BCl3 adsorbed on Si0.5Ge0.5(100)-(2×1), with one H on each dimer atom (1.22 nm² cell) was studied in ωB97M-V//r2SCAN+rVV10 (remark: not checked against measurements; one random arrangement of the alloy), where its molecular E_ads, negative for exothermic adsorption equals -0.36 eV.